Within r2SCAN+rVV10, the etch step (*O)2Si(CH3)2 + HF(g) + H2O(g) → (*O)SiF(CH3)2 + *OH + H2O(g) (HF breaking the Si-O back bond, with H2O as the proton's relay) on a-SiO2 with 4.1 Si-CH3 groups/nm² (at the Si that starts bonded to O at 1.64, O at 1.65, C at 1.84 and C at 1.85 Å, whose 1.65 Å bond breaks, 1.45 nm² cell) (remark: this method missed its lab check on barriers; a lower adsorbed state, with the proton already passed, may exist; may include the release of crowding strain; one patch of a glass that a learned potential made; one site of one small amorphous model) is found to have a reaction barrier measured from the adsorbed initial state of 1.25 eV.